Relaxed structures from a DFT study of these cases:
- tetrakis(dimethylamido)hafnium adsorbed on a full inhibitor layer of butanethiol (bound by BuSH + NH2* → C4H9S* + NH3; 3.4 per nm²) on Si(100)-(2×1), with one NH2 and one H on each dimer, and every NH2 on the same side of the row
- the reaction [C4H9S]* + Hf(NMe2)4 → NMe2* + [C4H9S]Hf(NMe2)3 (Hf(NMe2)4 = tetrakis(dimethylamido)hafnium) at a full inhibitor layer of butanethiol (bound by BuSH + NH2* → C4H9S* + NH3; 3.4 per nm²) on Si(100)-(2×1), with one NH2 and one H on each dimer, and every NH2 on the same side of the row
- tetrakis(dimethylamido)hafnium adsorbed on a full inhibitor layer of butanethiol (bound by BuSH + NH2* → C4H9S* + NH3; 3.4 per nm²), less one molecule per cell, on Si(100)-(2×1), with one NH2 and one H on each dimer, and every NH2 on the same side of the row
- the reaction N-H* + Hf(NMe2)4 → N-Hf(NMe2)3* + HNMe2 (Hf(NMe2)4 = tetrakis(dimethylamido)hafnium) at a full inhibitor layer of butanethiol (bound by BuSH + NH2* → C4H9S* + NH3; 3.4 per nm²), less one molecule per cell, on Si(100)-(2×1), with one NH2 and one H on each dimer, and every NH2 on the same side of the row
- the reaction [C4H9S]* + Hf(NMe2)4 → NMe2* + [C4H9S]Hf(NMe2)3 (Hf(NMe2)4 = tetrakis(dimethylamido)hafnium) at a full inhibitor layer of butanethiol (bound by BuSH + NH2* → C4H9S* + NH3; 3.4 per nm²), less one molecule per cell, on Si(100)-(2×1), with one NH2 and one H on each dimer, and every NH2 on the same side of the row

They can include metastable forms and reference structures, such as a clean host or a free molecule. Learned potentials proposed many of the starting structures, and made any amorphous part.

A slab (C24H80HfN4S4Si56), relaxed in r2SCAN+rVV10 with the first 32 atoms held:
169
Lattice="10.8715 0 0 0 10.8715 0 0 0 35" pbc="T T F"
H 0.806 0.806 6.005
H 6.239 0.804 6
H 1.912 1.912 6.005
H 7.35 1.914 6
H 3.524 3.524 6.005
H 8.957 3.522 6
H 4.63 4.63 6.005
H 10.068 4.632 6
H 0.804 6.239 6
H 6.242 6.242 6.005
H 7.348 7.348 6.005
H 1.914 7.35 6
H 3.522 8.957 6
H 8.959 8.959 6.005
H 4.632 10.068 6
H 10.066 10.066 6.005
Si 0 0 6.928
Si 5.436 0 6.928
Si 2.718 2.718 6.928
Si 8.154 2.718 6.928
Si 0 5.436 6.928
Si 5.436 5.436 6.928
Si 2.718 8.154 6.928
Si 8.154 8.154 6.928
Si 4.077 1.359 8.287
Si 9.513 1.359 8.287
Si 1.359 4.077 8.287
Si 6.795 4.077 8.287
Si 4.077 6.795 8.287
Si 9.513 6.795 8.287
Si 1.359 9.513 8.287
Si 6.795 9.513 8.287
Si 8.133 0.02 9.641
Si 5.459 2.696 9.644
Si 10.851 2.738 9.642
Si 8.175 5.415 9.647
Si 2.694 5.458 9.639
Si 0.021 8.133 9.645
Si 5.413 8.175 9.641
Si 2.739 10.851 9.647
Si 1.36 1.365 10.927
Si 4.074 4.08 10.916
Si 6.792 6.8 10.925
Si 9.516 9.519 10.926
Si 6.797 1.353 11.075
Si 9.514 4.07 11.078
Si 1.358 6.789 11.076
Si 4.077 9.508 11.079
Si 0.001 0.009 12.25
Si 2.722 2.726 12.245
Si 5.427 5.438 12.238
Si 8.152 8.163 12.243
Si 8.161 2.703 12.474
Si 0.01 5.42 12.474
Si 2.721 8.14 12.473
Si 5.441 10.865 12.473
Si 4.009 1.418 13.715
Si 1.447 4.015 13.749
Si 6.714 4.124 13.7
Si 4.148 6.728 13.742
Si 9.44 6.843 13.704
Si 6.876 9.464 13.744
Si 1.291 9.568 13.715
Si 9.596 1.304 13.755
Si 2.221 0.483 14.923
Si 4.934 3.202 14.932
Si 7.629 5.922 14.885
Si 5.973 7.643 14.93
Si 10.355 8.641 14.895
Si 0.552 2.201 14.963
Si 3.261 4.921 14.978
Si 8.697 10.36 14.963
H 2.578 0.153 16.335
H 5.29 2.854 16.342
H 7.917 5.583 16.305
H 10.668 8.313 16.312
H 0.139 4.927 16.42
H 2.913 7.652 16.515
H 9.434 4.162 16.692
H 1.308 6.929 16.726
H 8.404 2.128 16.779
H 5.729 10.288 16.771
S 5.879 7.896 17.045
H 6.835 1.379 17.141
S 0.373 2.609 17.054
C 10.449 4.257 17.081
S 3.061 5.31 17.073
C 2.316 6.98 17.14
H 4.131 9.575 17.079
S 8.621 10.615 17.085
C 7.894 1.391 17.406
C 5.183 9.554 17.371
H 10.158 6.863 18
H 2.115 9.553 18.058
H 8.666 6.007 18.295
H 0.581 8.782 18.372
C 10.436 4.786 18.506
C 2.285 7.47 18.581
C 9.697 6.112 18.651
C 1.617 8.836 18.721
H 5.262 1.098 18.758
H 7.77 3.827 18.753
H 0.598 4.899 18.849
C 8.091 1.695 18.884
C 5.352 9.82 18.858
H 3.311 7.517 18.96
H 3.721 0.339 19.093
H 9.166 1.746 19.089
H 6.418 9.759 19.102
H 6.334 2.917 19.152
H 9.975 4.04 19.161
H 1.764 6.738 19.208
C 4.792 0.286 19.322
C 7.411 2.978 19.346
H 2.136 3.433 19.339
H 4.865 9.019 19.424
H 7.705 0.857 19.475
H 5.054 5.098 19.506
H 5.246 6.845 19.502
H 3.786 3.192 19.906
H 6.628 5.827 19.876
C 5.541 5.928 20.025
C 9.685 6.606 20.091
C 2.732 3.079 20.19
H 9.203 7.583 20.171
C 1.646 9.354 20.152
H 1.244 10.367 20.214
H 2.537 2.001 20.299
H 10.7 6.694 20.488
H 2.667 9.374 20.544
H 9.142 5.91 20.736
C 5.02 0.478 20.816
C 7.654 3.224 20.83
H 1.052 8.72 20.813
H 8.721 3.341 21.04
H 6.073 0.329 21.069
H 0.354 3.952 21.082
H 4.736 1.473 21.158
H 7.133 4.114 21.19
H 7.296 2.378 21.421
N 2.442 3.798 21.413
N 5.185 5.967 21.424
H 4.444 10.623 21.396
H 5.592 8.04 21.63
C 1.07 3.601 21.837
H 0.853 2.535 22.014
H 2.352 7.023 22.107
H 6.937 6.975 22.067
C 5.84 7.073 22.096
Hf 3.886 4.775 22.466
H 0.874 4.143 22.764
H 5.536 7.128 23.147
C 2.218 7.041 23.197
H 1.135 6.999 23.391
H 2.58 8.021 23.546
H 3.432 1.94 23.594
N 4.915 3.426 23.593
H 5.087 1.319 23.705
H 6.964 2.931 23.813
H 6.605 4.662 23.791
N 2.928 5.939 23.817
C 4.419 2.135 24.021
C 6.234 3.691 24.13
H 4.334 2.076 25.116
H 6.228 3.698 25.23
C 2.792 5.922 25.252
H 1.74 5.825 25.56
H 3.345 5.08 25.671
H 3.176 6.846 25.711

A slab (C24H80HfN4S4Si56), relaxed in r2SCAN+rVV10 with the first 32 atoms held:
169
Lattice="10.8715 0 0 0 10.8715 0 0 0 35" pbc="T T F"
H 0.806 0.806 6.005
H 6.239 0.804 6
H 1.912 1.912 6.005
H 7.35 1.914 6
H 3.524 3.524 6.005
H 8.957 3.522 6
H 4.63 4.63 6.005
H 10.068 4.632 6
H 0.804 6.239 6
H 6.242 6.242 6.005
H 7.348 7.348 6.005
H 1.914 7.35 6
H 3.522 8.957 6
H 8.959 8.959 6.005
H 4.632 10.068 6
H 10.066 10.066 6.005
Si 0 0 6.928
Si 5.436 0 6.928
Si 2.718 2.718 6.928
Si 8.154 2.718 6.928
Si 0 5.436 6.928
Si 5.436 5.436 6.928
Si 2.718 8.154 6.928
Si 8.154 8.154 6.928
Si 4.077 1.359 8.287
Si 9.513 1.359 8.287
Si 1.359 4.077 8.287
Si 6.795 4.077 8.287
Si 4.077 6.795 8.287
Si 9.513 6.795 8.287
Si 1.359 9.513 8.287
Si 6.795 9.513 8.287
Si 8.133 0.024 9.642
Si 5.456 2.699 9.648
Si 10.847 2.738 9.64
Si 8.177 5.411 9.643
Si 2.698 5.457 9.643
Si 0.024 8.131 9.646
Si 5.411 8.175 9.639
Si 2.738 10.854 9.645
Si 1.359 1.369 10.925
Si 4.078 4.084 10.931
Si 6.791 6.792 10.913
Si 9.518 9.52 10.921
Si 6.797 1.359 11.08
Si 9.511 4.067 11.079
Si 1.361 6.787 11.08
Si 4.076 9.509 11.073
Si 0.008 0.005 12.248
Si 8.147 8.157 12.219
Si 2.708 2.735 12.251
Si 5.442 5.44 12.252
Si 8.159 2.708 12.488
Si 0.007 5.415 12.474
Si 2.731 8.138 12.473
Si 5.443 10.861 12.466
Si 9.598 1.295 13.749
Si 3.998 1.414 13.699
Si 6.721 4.133 13.737
Si 4.175 6.745 13.745
Si 9.426 6.84 13.678
Si 6.863 9.431 13.72
Si 1.297 9.558 13.715
Si 1.436 4.022 13.774
Si 2.219 0.478 14.92
Si 4.9 3.208 14.912
Si 7.648 5.936 14.923
Si 10.351 8.621 14.877
Si 8.693 10.331 14.916
Si 0.551 2.189 14.974
Si 3.262 4.952 14.972
Si 5.972 7.657 15.01
H 4.708 9.897 15.882
H 2.575 0.152 16.332
H 5.174 2.832 16.326
H 8.064 5.576 16.307
H 10.626 8.264 16.295
H 8.405 2.155 16.439
H 6.787 1.427 16.53
H 2.962 7.737 16.539
N 5.638 8.166 16.617
H 0.359 4.895 16.67
H 1.373 6.966 16.678
H 9.597 4.211 16.767
C 5.062 9.48 16.829
C 7.759 1.49 17.023
S 8.524 10.699 17.017
S 0.42 2.525 17.089
S 3.152 5.39 17.079
C 2.36 7.046 17.136
C 10.587 4.205 17.225
H 5.792 10.174 17.265
H 4.211 9.433 17.517
H 6.415 6.515 17.658
C 6.157 7.561 17.828
H 6.202 3.551 17.931
H 7.857 4.086 18.032
H 2.005 9.629 18.139
H 7.046 8.094 18.196
H 0.496 8.747 18.179
C 7.611 1.992 18.449
H 10.406 6.722 18.351
C 7.122 3.435 18.513
H 8.847 5.946 18.472
H 3.134 1.446 18.595
C 2.234 7.529 18.577
H 5.397 7.591 18.618
C 10.515 4.598 18.691
C 1.464 8.846 18.682
H 4.69 2.222 18.851
C 9.853 5.956 18.904
H 6.924 1.335 18.996
H 8.583 1.921 18.952
H 3.23 7.654 19.017
H 0.66 4.609 19.102
H 9.964 3.831 19.249
H 1.727 6.761 19.172
C 3.864 1.723 19.361
H 2.993 3.594 19.847
C 6.878 3.891 19.943
H 8.84 10.699 19.891
S 4.495 0.13 20.025
H 6.592 4.944 19.992
C 1.243 9.287 20.121
H 1.228 1.876 20.232
H 0.669 10.215 20.158
C 3.222 2.657 20.373
H 6.072 3.307 20.395
C 9.771 6.332 20.376
H 7.55 9.599 20.375
H 9.301 7.308 20.511
H 7.772 3.751 20.556
H 2.197 9.47 20.617
H 0.693 8.529 20.684
H 10.765 6.372 20.829
C 8.359 10.234 20.762
H 9.186 5.597 20.935
C 1.951 2.124 21.019
H 3.946 2.905 21.158
H 9.101 9.579 21.241
H 9.342 1.797 21.306
H 2.178 1.186 21.537
H 1.061 4.05 21.478
N 7.848 0.355 21.695
C 1.343 3.126 21.99
H 6.258 7.223 22.029
Hf 5.872 0.157 22.062
C 8.895 1.241 22.144
H 3.873 7.944 22.143
H 0.45 2.731 22.478
H 9.711 0.681 22.624
H 6.432 2.969 22.606
H 7.503 8.341 22.618
N 5.557 9.122 22.64
H 3.497 9.563 22.727
H 2.057 3.393 22.774
C 6.475 8.011 22.767
H 8.515 1.963 22.869
C 4.182 8.718 22.861
H 4.945 3.576 23.34
N 5.208 1.474 23.445
C 5.74 2.824 23.442
H 6.41 7.552 23.763
H 4.034 8.32 23.874
H 3.4 1.938 24.432
H 6.29 3.046 24.368
H 3.896 0.24 24.522
C 4.265 1.267 24.523
H 4.727 1.456 25.503

A slab (C14H53NS3Si56), relaxed in r2SCAN+rVV10 with the first 32 atoms held:
127
Lattice="10.8715 0 0 0 10.8715 0 0 0 35" pbc="T T F"
H 0.806 0.806 6.005
H 6.239 0.804 6
H 1.912 1.912 6.005
H 7.35 1.914 6
H 3.524 3.524 6.005
H 8.957 3.522 6
H 4.63 4.63 6.005
H 10.068 4.632 6
H 0.804 6.239 6
H 6.242 6.242 6.005
H 7.348 7.348 6.005
H 1.914 7.35 6
H 3.522 8.957 6
H 8.959 8.959 6.005
H 4.632 10.068 6
H 10.066 10.066 6.005
Si 0 0 6.928
Si 5.436 0 6.928
Si 2.718 2.718 6.928
Si 8.154 2.718 6.928
Si 0 5.436 6.928
Si 5.436 5.436 6.928
Si 2.718 8.154 6.928
Si 8.154 8.154 6.928
Si 4.077 1.359 8.287
Si 9.513 1.359 8.287
Si 1.359 4.077 8.287
Si 6.795 4.077 8.287
Si 4.077 6.795 8.287
Si 9.513 6.795 8.287
Si 1.359 9.513 8.287
Si 6.795 9.513 8.287
Si 8.133 0.023 9.643
Si 5.457 2.698 9.649
Si 10.849 2.738 9.641
Si 8.178 5.411 9.644
Si 2.696 5.458 9.642
Si 0.022 8.132 9.648
Si 5.412 8.176 9.638
Si 2.739 10.852 9.647
Si 1.358 1.366 10.926
Si 4.076 4.085 10.927
Si 6.793 6.797 10.913
Si 9.514 9.519 10.926
Si 6.798 1.357 11.081
Si 9.514 4.067 11.079
Si 1.36 6.787 11.081
Si 4.078 9.509 11.075
Si 2.712 2.731 12.248
Si 5.438 5.446 12.242
Si 8.144 8.158 12.232
Si 0.003 0.007 12.25
Si 8.163 2.708 12.484
Si 0.007 5.415 12.477
Si 2.731 8.137 12.473
Si 5.445 10.86 12.47
Si 4.007 1.417 13.701
Si 6.723 4.14 13.714
Si 4.172 6.741 13.746
Si 9.429 6.841 13.689
Si 6.859 9.432 13.739
Si 1.299 9.563 13.711
Si 9.594 1.294 13.76
Si 1.436 4.013 13.768
Si 2.224 0.482 14.916
Si 4.924 3.21 14.909
Si 7.64 5.937 14.917
Si 10.359 8.629 14.879
Si 8.691 10.33 14.935
Si 0.548 2.186 14.979
Si 3.265 4.933 14.96
Si 5.958 7.657 15.022
H 4.822 9.969 16.025
H 2.592 0.155 16.324
H 5.249 2.864 16.322
H 8.038 5.551 16.298
H 10.648 8.294 16.3
H 2.833 7.675 16.422
H 0.155 4.865 16.535
H 8.251 2.079 16.563
N 5.633 8.131 16.648
H 1.277 6.872 16.689
H 6.693 1.257 16.771
H 9.451 4.098 16.793
C 5.102 9.446 16.944
S 0.386 2.53 17.087
S 3.117 5.361 17.06
C 2.287 6.993 17.084
S 8.554 10.616 17.053
C 7.702 1.358 17.178
C 10.469 4.175 17.178
H 5.847 10.058 17.47
H 6.377 6.408 17.599
H 4.205 9.382 17.573
C 6.132 7.445 17.825
H 1.841 9.54 17.803
H 7.469 3.898 18.131
H 10.185 6.73 18.054
H 7.026 7.944 18.227
H 5.943 3.098 18.429
H 8.703 5.889 18.432
H 0.431 8.701 18.393
C 2.249 7.543 18.502
C 7.664 1.814 18.627
C 10.467 4.671 18.616
H 5.368 7.432 18.61
C 1.493 8.867 18.593
C 6.976 3.168 18.784
C 9.743 6.008 18.751
H 3.274 7.68 18.86
H 8.69 1.869 19.008
H 0.63 4.762 18.962
H 7.144 1.063 19.234
H 1.79 6.807 19.17
H 9.986 3.926 19.259
C 1.659 9.542 19.947
H 1.11 10.484 19.983
C 6.988 3.667 20.221
C 9.778 6.567 20.166
H 9.287 7.541 20.217
H 2.711 9.759 20.151
H 6.523 4.652 20.304
H 10.804 6.692 20.519
H 8.008 3.744 20.604
H 1.29 8.906 20.755
H 6.442 2.984 20.877
H 9.269 5.899 20.864

A slab (C20H73HfN5S3Si56), relaxed in r2SCAN+rVV10 with the first 32 atoms held:
158
Lattice="10.8715 0 0 0 10.8715 0 0 0 32.5" pbc="T T F"
H 0.806 0.806 6.005
H 6.239 0.804 6
H 1.912 1.912 6.005
H 7.35 1.914 6
H 3.524 3.524 6.005
H 8.957 3.522 6
H 4.63 4.63 6.005
H 10.068 4.632 6
H 0.804 6.239 6
H 6.242 6.242 6.005
H 7.348 7.348 6.005
H 1.914 7.35 6
H 3.522 8.957 6
H 8.959 8.959 6.005
H 4.632 10.068 6
H 10.066 10.066 6.005
Si 0 0 6.928
Si 5.436 0 6.928
Si 2.718 2.718 6.928
Si 8.154 2.718 6.928
Si 0 5.436 6.928
Si 5.436 5.436 6.928
Si 2.718 8.154 6.928
Si 8.154 8.154 6.928
Si 4.077 1.359 8.287
Si 9.513 1.359 8.287
Si 1.359 4.077 8.287
Si 6.795 4.077 8.287
Si 4.077 6.795 8.287
Si 9.513 6.795 8.287
Si 1.359 9.513 8.287
Si 6.795 9.513 8.287
Si 8.132 0.019 9.641
Si 5.457 2.695 9.645
Si 10.847 2.741 9.637
Si 8.169 5.422 9.646
Si 2.696 5.46 9.642
Si 0.021 8.134 9.646
Si 5.413 8.174 9.644
Si 2.746 10.843 9.642
Si 1.359 1.356 10.904
Si 4.077 4.082 10.921
Si 6.792 6.807 10.937
Si 9.512 9.517 10.928
Si 6.788 1.343 11.076
Si 9.509 4.08 11.069
Si 1.368 6.802 11.079
Si 4.079 9.501 11.086
Si 0.016 -0.001 12.236
Si 2.715 2.708 12.22
Si 5.43 5.441 12.251
Si 8.152 8.171 12.262
Si 8.155 2.704 12.452
Si 0.006 5.439 12.458
Si 2.726 8.148 12.5
Si 5.44 10.848 12.489
Si 9.598 1.303 13.702
Si 3.983 1.399 13.702
Si 1.426 4.005 13.694
Si 6.726 4.119 13.699
Si 9.453 6.86 13.713
Si 1.295 9.589 13.74
Si 4.16 6.729 13.772
Si 6.873 9.449 13.788
Si 2.174 0.541 14.941
Si 4.912 3.193 14.877
Si 3.233 4.887 14.925
Si 7.686 5.881 14.906
Si 10.36 8.662 14.928
Si 0.47 2.271 14.956
Si 6.01 7.593 14.982
Si 8.707 10.395 14.96
H 8.09 2.304 16.312
H 5.192 2.856 16.298
H 8.063 5.508 16.297
H 10.674 8.338 16.349
H 2.543 0.199 16.35
N 10.839 2.872 16.497
H 2.856 7.482 16.549
H 5.653 10.233 16.614
H 6.64 1.39 16.759
H 1.23 6.81 16.794
H 0.63 3.476 16.972
S 2.948 5.132 17.043
H 4.082 9.497 16.971
S 8.619 0.053 17.05
C 7.663 1.622 17.056
H 10.447 2.202 17.149
S 5.879 7.885 17.097
C 2.251 6.819 17.177
C 5.128 9.54 17.279
H 7.014 4.191 17.801
H 10.126 6.53 17.966
H 9.768 4.794 18.077
H 2.256 9.374 18.212
H 4.951 1.191 18.288
C 7.696 2.249 18.443
H 5.733 3.148 18.367
H 8.524 5.997 18.469
C 6.764 3.453 18.57
C 9.596 5.762 18.554
C 2.299 7.254 18.63
H 0.689 8.687 18.561
H 1.069 1.453 18.742
H 8.721 2.556 18.686
C 5.258 9.982 18.728
H 3.497 0.349 18.769
C 1.743 8.655 18.86
C 4.566 0.443 18.989
H 3.338 7.208 18.974
H 6.322 10.056 18.978
H 7.419 1.494 19.187
H 1.915 2.934 19.196
H 1.728 6.547 19.243
H 4.835 9.211 19.382
C 1.346 2.089 19.598
H 9.949 0.775 19.903
C 6.836 4.098 19.947
N 10.022 5.751 19.931
H 6.162 4.956 20.012
H 10.179 7.868 20.066
H 2.023 1.498 20.231
H 7.849 4.447 20.165
N 0.177 2.533 20.331
H 2.938 4.576 20.301
C 1.888 9.067 20.318
C 4.757 0.926 20.421
H 1.437 10.042 20.508
H 4.343 1.925 20.567
C 9.718 7.014 20.581
H 8.633 7.199 20.611
H 2.941 9.122 20.604
H 5.817 0.964 20.684
H 6.553 3.389 20.73
C 10.255 1.394 20.76
H 1.41 8.337 20.976
H 4.267 0.254 21.13
Hf 10.842 4.377 21.192
H 3.482 5.995 21.195
H 9.347 1.725 21.271
C 3.026 4.999 21.307
H 10.814 0.741 21.448
H 10.081 7.022 21.618
H 3.743 4.376 21.865
N 1.742 5.068 21.971
H 8.005 5.554 22.359
N 9.57 4.223 22.754
C 8.323 4.846 23.125
H 7.52 4.103 23.244
H 2.243 6.737 23.175
C 1.867 5.705 23.265
H 0.116 2.823 23.443
C 10.028 3.266 23.744
H 0.901 5.744 23.774
H 9.316 2.439 23.878
H 2.571 5.166 23.919
H 8.408 5.387 24.079
H 10.185 3.736 24.726

A slab (C20H73HfN5S3Si56), relaxed in r2SCAN+rVV10 with the first 32 atoms held:
158
Lattice="10.8715 0 0 0 10.8715 0 0 0 32.5" pbc="T T F"
H 0.806 0.806 6.005
H 6.239 0.804 6
H 1.912 1.912 6.005
H 7.35 1.914 6
H 3.524 3.524 6.005
H 8.957 3.522 6
H 4.63 4.63 6.005
H 10.068 4.632 6
H 0.804 6.239 6
H 6.242 6.242 6.005
H 7.348 7.348 6.005
H 1.914 7.35 6
H 3.522 8.957 6
H 8.959 8.959 6.005
H 4.632 10.068 6
H 10.066 10.066 6.005
Si 0 0 6.928
Si 5.436 0 6.928
Si 2.718 2.718 6.928
Si 8.154 2.718 6.928
Si 0 5.436 6.928
Si 5.436 5.436 6.928
Si 2.718 8.154 6.928
Si 8.154 8.154 6.928
Si 4.077 1.359 8.287
Si 9.513 1.359 8.287
Si 1.359 4.077 8.287
Si 6.795 4.077 8.287
Si 4.077 6.795 8.287
Si 9.513 6.795 8.287
Si 1.359 9.513 8.287
Si 6.795 9.513 8.287
Si 8.13 0.022 9.64
Si 5.456 2.697 9.646
Si 10.848 2.741 9.638
Si 8.17 5.42 9.647
Si 2.697 5.458 9.643
Si 0.022 8.133 9.645
Si 5.415 8.174 9.643
Si 2.746 10.844 9.643
Si 1.361 1.359 10.907
Si 4.079 4.083 10.927
Si 6.791 6.804 10.936
Si 9.509 9.515 10.92
Si 6.788 1.349 11.077
Si 9.511 4.079 11.072
Si 1.366 6.798 11.079
Si 4.081 9.501 11.084
Si 0.007 -0.001 12.225
Si 2.718 2.71 12.229
Si 5.431 5.444 12.259
Si 8.156 8.165 12.256
Si 8.154 2.709 12.458
Si 0.005 5.438 12.464
Si 2.729 8.143 12.493
Si 5.444 10.85 12.485
Si 9.595 1.299 13.701
Si 3.993 1.398 13.709
Si 1.428 4.008 13.706
Si 6.733 4.132 13.712
Si 9.451 6.86 13.719
Si 1.292 9.585 13.715
Si 4.156 6.73 13.781
Si 6.875 9.445 13.772
Si 2.165 0.535 14.912
Si 0.472 2.261 14.947
Si 4.925 3.196 14.883
Si 3.236 4.886 14.942
Si 7.682 5.9 14.933
Si 10.378 8.653 14.929
Si 6 7.609 14.985
Si 8.709 10.379 14.951
H 2.479 0.176 16.324
H 8.001 2.237 16.347
H 5.232 2.875 16.302
H 8.072 5.545 16.33
H 10.728 8.324 16.344
H 5.397 10.265 16.384
N 10.851 2.798 16.516
H 2.62 7.368 16.718
H 3.893 9.435 16.804
H 6.592 1.306 16.886
H 0.66 3.346 17.033
S 8.604 10.867 17.044
C 7.631 1.546 17.113
H 10.446 2.084 17.112
S 3.017 5.018 17.075
S 5.803 7.989 17.08
C 4.928 9.595 17.114
H 1.133 6.536 17.218
C 2.205 6.626 17.408
H 4.49 1.31 17.854
H 7.107 4.12 17.866
H 3.119 0.38 18.405
C 7.753 2.165 18.497
H 5.823 3.131 18.523
C 4.989 10.189 18.511
C 4.169 0.599 18.626
H 9.232 7.733 18.572
H 2.191 9.127 18.556
H 8.798 2.441 18.681
C 6.874 3.402 18.66
H 6.035 10.384 18.776
C 2.483 7.017 18.851
H 3.568 7.075 18.995
H 0.214 10.807 18.978
H 0.751 8.284 19.098
H 10.856 1.683 19.156
C 1.837 8.342 19.236
H 8.172 8.992 19.197
H 4.621 9.453 19.234
H 7.498 1.421 19.262
C 8.628 8.027 19.446
H 2.121 6.226 19.518
H 7.813 7.294 19.538
C 0.324 0.771 19.672
H 1.396 0.913 19.88
C 4.278 1.243 19.999
H 3.733 2.189 20.041
C 7.065 4.058 20.019
H 6.43 4.939 20.127
H 8.103 4.373 20.152
H 5.321 1.446 20.251
H 10.602 6.401 20.277
N 9.417 8.113 20.659
C 2.142 8.723 20.678
H 3.874 0.585 20.773
H 6.823 3.365 20.83
N 10.447 0.545 20.882
H 3.22 8.784 20.853
H 1.702 9.688 20.938
C 9.947 6.829 21.054
H 9.143 6.099 21.231
H 10.024 2.582 21.332
H 1.74 7.979 21.369
H 6.701 8.413 21.548
H 5.473 9.689 21.587
Hf 9.392 9.864 21.683
C 10.514 1.696 21.764
H 0.684 1.969 21.994
H 10.529 6.921 21.974
C 6.38 9.311 22.083
N 7.431 10.309 22.097
H 6.09 1.065 22.285
H 7.764 1.42 22.719
H 10.027 1.484 22.725
C 6.991 0.648 22.757
H 6.085 9.009 23.101
H 1.235 10.434 23.195
N 10.276 9.446 23.462
H 6.744 0.474 23.817
C 0.712 9.833 23.941
H 8.559 8.396 24.074
H 1.334 8.953 24.16
C 9.552 8.666 24.446
H 10.081 7.732 24.691
H 0.649 10.422 24.869
H 9.413 9.219 25.387

A slab (C12H49NS3Si56), relaxed in r2SCAN+rVV10 with the first 32 atoms held:
121
Lattice="10.8715 0 0 0 10.8715 0 0 0 27.5" pbc="T T F"
H 0.806 0.806 6.005
H 6.239 0.804 6
H 1.912 1.912 6.005
H 7.35 1.914 6
H 3.524 3.524 6.005
H 8.957 3.522 6
H 4.63 4.63 6.005
H 10.068 4.632 6
H 0.804 6.239 6
H 6.242 6.242 6.005
H 7.348 7.348 6.005
H 1.914 7.35 6
H 3.522 8.957 6
H 8.959 8.959 6.005
H 4.632 10.068 6
H 10.066 10.066 6.005
Si 0 0 6.928
Si 5.436 0 6.928
Si 2.718 2.718 6.928
Si 8.154 2.718 6.928
Si 0 5.436 6.928
Si 5.436 5.436 6.928
Si 2.718 8.154 6.928
Si 8.154 8.154 6.928
Si 4.077 1.359 8.287
Si 9.513 1.359 8.287
Si 1.359 4.077 8.287
Si 6.795 4.077 8.287
Si 4.077 6.795 8.287
Si 9.513 6.795 8.287
Si 1.359 9.513 8.287
Si 6.795 9.513 8.287
Si 8.133 0.024 9.646
Si 5.456 2.698 9.646
Si 10.847 2.741 9.639
Si 8.174 5.416 9.644
Si 2.694 5.459 9.646
Si 0.023 8.132 9.645
Si 5.413 8.174 9.638
Si 2.743 10.847 9.642
Si 1.359 1.36 10.909
Si 4.074 4.078 10.927
Si 6.792 6.799 10.921
Si 9.518 9.517 10.924
Si 6.796 1.361 11.083
Si 9.512 4.076 11.076
Si 1.355 6.793 11.085
Si 4.081 9.505 11.077
Si 0.014 0.002 12.239
Si 2.71 2.713 12.235
Si 5.437 5.439 12.245
Si 8.153 8.16 12.237
Si 8.16 2.72 12.481
Si 10.867 5.427 12.481
Si 2.724 8.146 12.48
Si 5.444 10.86 12.472
Si 9.605 1.3 13.724
Si 3.993 1.4 13.699
Si 1.424 3.998 13.733
Si 6.726 4.152 13.73
Si 4.153 6.725 13.743
Si 9.422 6.854 13.718
Si 6.873 9.443 13.737
Si 1.306 9.585 13.724
Si 2.208 0.511 14.944
Si 4.923 3.189 14.889
Si 3.248 4.891 14.939
Si 10.373 8.644 14.898
Si 8.707 10.356 14.932
Si 0.494 2.234 14.987
Si 7.636 5.946 14.967
Si 5.929 7.674 14.971
H 2.607 0.141 16.338
H 5.222 2.84 16.303
H 10.676 8.312 16.318
H 7.705 2.002 16.365
H 8.048 5.557 16.35
H 2.414 7.388 16.484
N 10.859 2.759 16.557
H 0.984 6.437 16.939
S 5.254 8.396 16.886
H 6.452 0.926 17.019
S 8.613 10.742 17.048
H 10.451 2.044 17.148
H 0.657 3.314 17.08
S 3.014 5.132 17.061
C 7.468 1.298 17.17
C 2.019 6.664 17.203
H 7.477 7.828 17.612
H 6.789 3.849 17.869
H 1.836 9.259 18.001
C 6.489 7.73 18.064
H 6.272 6.67 18.224
C 7.617 1.974 18.524
H 0.364 8.456 18.505
H 8.647 2.331 18.639
H 5.624 2.783 18.622
C 2.128 7.221 18.612
C 6.654 3.145 18.697
C 1.425 8.569 18.746
H 3.188 7.337 18.861
H 8.942 7.141 19.228
H 6.719 9.543 19.17
H 7.451 1.24 19.321
H 1.708 6.506 19.328
C 6.419 8.509 19.367
H 5.382 8.538 19.72
H 9.162 8.805 19.771
C 6.85 3.87 20.021
H 7.844 4.319 20.081
H 6.114 4.667 20.142
C 8.782 7.823 20.067
C 1.574 9.164 20.138
H 1.06 10.124 20.215
H 2.627 9.327 20.382
C 7.309 7.903 20.454
H 6.941 6.902 20.704
H 6.741 3.186 20.866
H 9.387 7.463 20.901
H 1.156 8.499 20.897
H 7.203 8.505 21.361
